Computed values

Formula, Space group, Functional, Field gradient Vzz (La) [×10²¹ V/m²], Field gradient's asymmetry (La), Quadrupole coupling size (La) [MHz], Highest NQR line (La) [MHz], Field gradient Vzz (Ni) [×10²¹ V/m²], Field gradient's asymmetry (Ni)
La2NiRh3Sn4, P-4m2, r²SCAN, 4.37, 0.31, 21.8, 4.62, 1.14, 0.00